DFT results

formula & space group & case & method & remark & result \\
\hline
tetragonal CoNi$_{2}$Sb & No. 123 & - & SCAN+rVV10 & - & electronic DOS in a window of about ±0.4 eV centered on the Fermi energy 0.846 states/eV per atom \\
tetragonal Fe$_{6}$PtPdNi$_{2}$ & No. 99 & - & DFT-PBEsol & - & electronic DOS in a window of about ±0.4 eV centered on the Fermi energy 0.936 states/eV per atom; spin polarization around the Fermi energy -40.86 %; polycrystalline shear modulus in the Voigt-Reuss-Hill approximation 84.19 GPa; VRH-averaged elastic modulus E 222.0 GPa; C$_{11}$ 343.5 GPa; C$_{12}$ 98.66 GPa \\
triclinic Hf$_{3}$Ta$_{4}$C$_{7}$ & No. 1 & - & r²SCAN+D3(BJ)-ATM & - & electronic DOS in a window of about ±0.4 eV centered on the Fermi energy 0.244 states/eV per atom \\
RuWO5 & Pmma & neutral F interstitial, 28-atom cell & DFT-HSE06 & - & electronic DOS in a window of about ±0.4 eV centered on the Fermi energy 0.121 states/eV per atom \\
A15 Mo$_{3}$Ge & No. 223 & indium on the molybdenum site, sublattice concentration 1/24 & DFT-PBEsol & - & electronic DOS in a window of about ±0.4 eV centered on the Fermi energy 0.535 states/eV per atom \\
cubic In$_{4}$Cu$_{4}$BiSb$_{3}$ & No. 215 & - & BEEF-vdW & doubtful & electronic DOS in a window of about ±0.4 eV centered on the Fermi energy 0.491 states/eV per atom \\
hexagonal Ti$_{2}$Pd$_{2}$InGa & No. 187 & neutral gallium-on-indium antisite, cell size N$_{atoms}$ = 36 & HISS & - & electronic DOS in a window of about ±0.4 eV centered on the Fermi energy 0.473 states/eV per atom \\
orthorhombic Si$_{4}$CGe$_{3}$ & No. 25 & - & DFT (LDA) & - & electronic DOS in a window of about ±0.4 eV centered on the Fermi energy 0.081 states/eV per atom \\
Ba3TiAl2O9 & P-3m1 & - & MS2 & doubtful: the average over energy may be far from the value at the Fermi level itself, and can even change the other way & electronic DOS in a window of about ±0.4 eV centered on the Fermi energy 0.707 states/eV per atom \\
IrNiSe4 & C2/m & Cl substituting for Se (next to 2 Ir and 1 Ni), 1 in 24 & BEEF-vdW & - & electronic DOS in a window of about ±0.4 eV centered on the Fermi energy 0.504 states/eV per atom \\
La2Pt2NiPd7 & C2/m & - & r²SCAN+rVV10 & - & electronic DOS in a window of about ±0.4 eV centered on the Fermi energy 0.742 states/eV per atom; LaPtPd$_{4}$–LaPtNi$_{4}$ mixing energy (Cmmm endmembers as reference) 5.090 meV atom⁻¹ \\
tetragonal VMnAl$_{2}$ & No. 123 & neutral helium in an interstitial position, cell size N$_{atoms}$ = 32 & DFT-PBEsol & doubtful: the cell isn't fully relaxed & electronic DOS in a window of about ±0.4 eV centered on the Fermi energy 0.709 states/eV per atom; spin polarization around the Fermi energy -4.96 %; net spin magnetization integrated over the cell 17.91 μ_B; maximum local spin moment 2.321 μ_B \\